* Hf2N2Se (P63/mmc): GGA-PBEsol hole mass (harmonic mean over directions) 0.394 m_e, shear modulus (Hill average) 77.31 GPa, Young's modulus (Hill average) 201.3 GPa, elastic constant C11 280.6 GPa, elastic constant C12 152.6 GPa
* CdBeSSe (Pmn21): GGA-PBEsol hole mass (harmonic mean over directions) 0.449 m_e, shear modulus (Hill average) 29.48 GPa, Young's modulus (Hill average) 77.20 GPa, highest zone-centre vibration of the computed cell 571.3 cm⁻¹, Poisson's ratio (Hill average) 0.310, longitudinal speed of sound in a polycrystal 4.749 km/s
* Mg2CdZnO4 (P-42m): MGGAC hole mass (harmonic mean over directions) 0.927 m_e
* BaSrTe2 (R3m): DFT-LDA hole mass (harmonic mean over directions) 0.340 m_e
* Mg2Cd2TeS3 (Pm): r²SCAN hole mass (harmonic mean over directions) 0.390 m_e, highest zone-centre vibration of the computed cell 373.8 cm⁻¹, energy of mixing from MgCdTe2 and MgCdS2 in the Pm structure -10.26 meV/atom
* KCdSbCl₆ (P312, #149): HSE (remark: doubtful) hole mass (harmonic mean over directions) 6.357 m_e
* MgLi2SiSe4 (I-42m): r²SCAN hole mass (harmonic mean over directions) 1.234 m_e
* Ga2SeTe2 (Imm2): DFT-LDA hole mass (harmonic mean over directions) 0.410 m_e, shear modulus (Hill average) 19.89 GPa, Young's modulus (Hill average) 49.46 GPa, Poisson's ratio (Hill average) 0.243, longitudinal speed of sound in a polycrystal 3.243 km/s
* AgCuGa₂O₄ (P6̄m2, #187): PBEsol+U (remark: doubtful) hole mass (harmonic mean over directions) 3.073 m_e
* MgPb2S2Se (Immm): r²SCAN hole mass (harmonic mean over directions) 0.255 m_e
* Na₂RuZnC₆N₆ (Fm3̄m, #225): GGA-PBEsol hole mass (harmonic mean over directions) 1.729 m_e
* LiTaPtCd (F4̄3m, #216): rSCAN hole mass (harmonic mean over directions) 0.423 m_e
* InAl3AsSb3 (R3m): TASK hole mass (harmonic mean over directions) 0.217 m_e
* In₂GaAlO₆ (P6̄m2, #187): DFT-LDA hole mass (harmonic mean over directions) 1.792 m_e
* SrAg₂S₂ (P3̄m1, #164): WC hole mass (harmonic mean over directions) 0.313 m_e
* Pb₄Sn₂SeSTe₄ (Cm, #8): GGA-PBEsol (remark: doubtful: the gap is so narrow that the bands may be inverted) hole mass (harmonic mean over directions) 0.073 m_e
* GaAl₄As₅ (I4̄, #82): AM05 hole mass (harmonic mean over directions) 0.208 m_e
* LiZn₂ScO₄ (I4̄2m, #121): r²SCAN hole mass (harmonic mean over directions) 2.676 m_e
* CsRbLi₄F₆ (Cmmm, #65): HSE (remark: doubtful) hole mass (harmonic mean over directions) 1.282 m_e
* GaBP2 (Cm): PBEsol+D3 hole mass (harmonic mean over directions) 0.336 m_e, energy of mixing from GaP and BP in the P63mc structure 122.0 meV/atom
* NaLi₂VO₄ (I4̄2m, #121): MS2 hole mass (harmonic mean over directions) 3.143 m_e
* CaAl₂Se₃S (Ccc2, #37): DFT-LDA hole mass (harmonic mean over directions) 0.636 m_e
* Na₂HfZr₃N₆ (Cm, #8): SOGGA (remark: doubtful) hole mass (harmonic mean over directions) 0.471 m_e
* Ag2Ga2SeSTe2 (C2): r²SCAN hole mass (harmonic mean over directions) 0.328 m_e, highest zone-centre vibration of the computed cell 319.0 cm⁻¹, energy of mixing from AgGaSeTe and AgGaSTe in the I212121 structure -0.634 meV/atom